Simulation summary

Formula & Case & Method & Remark & Intensity-weighted band centre (harmonic) [cm-1] \\
\hline
α-cristobalite SiO2(101) with 4.9 single silanols per nm² & band of the bend of OH bonded to Si (mixed with the Si-O stretch of OH bonded to Si; the 3rd highest in wavenumber of 3 such; 2 modes per cell) at the reacting site before the step Sn-O-H* + HfCl4 → Sn-O-HfCl3* + HCl (earlier: SnCl4 binds at O-H and loses Cl as HCl, then H2O replaces the grafted group's Cl with OH, releasing HCl (three times)), 1.6 nm² cell & DFT-PBEsol & such values missed their lab check in r2SCAN+rVV10 & 866 \\